According to r2SCAN+D3(BJ), TaHfTe4 [P2/m] has an average volume per atom of 29 A^3/atom.
At the PBEsol level, ordered InSb0.75As0.25 [P-43m] shows an average volume per atom of 33 A^3/atom.
According to r2SCAN, ordered AgBr0.75Cl0.25 [P-43m] has an average volume per atom of 30 A^3/atom.
According to MACE-MPA-0 (machine-learned potential), Al2NP [R3m] has an average volume per atom of 15 A^3/atom.